Simulation summary

Formula & Functional & B-H distance in the transition state (breaking bond) [Å] & Magnitude of the transition state's imaginary frequency (rigid slab) [cm-1] & Net Bader charge on the adsorbate in the transition state [e] & Zero-point correction to the forward barrier [eV] \\
\hline
*BHCl$_2$ → *BCl$_2$ + *H over Rh(211) & rev-vdW-DF2 & 1.91 & 393 & -0.15 & -0.08 \\
*BH$_2$Cl → *BHCl + *H over W(110) & rev-vdW-DF2 & 2.11 & 565 & -0.95 & -0.12 \\